Simulation summary

SiH2Cl2(a) → SiH2Cl(a) + Cl(a) on the Si-terminated (111) face of CoSi2 by optB88-vdW//rev-vdW-DF2 (remark: not checked against measurements) => surface reaction energy ΔE, each adsorbate in its own cell -0.59 eV